1. amorphous SiO2 of ordinary density, built by bond switching, one NH3 molecule, at one cell's bottleneck, in a ring of 9 Si and 9 O atoms, centred 2.46 Å from the nearest atom of the undisturbed glass, closest contact H to O 2.33 Å: r2SCAN+rVV10 (remark: the glass is a bond-switching model) hopping distance for the barrier crossing 2.5 angstrom, largest net host-atom displacement for the hop across the barrier 0.4 angstrom, single-jump Ea from the less stable side (coarser settings) 0.31 eV, single-jump Ea from the more stable side (coarser settings) 0.40 eV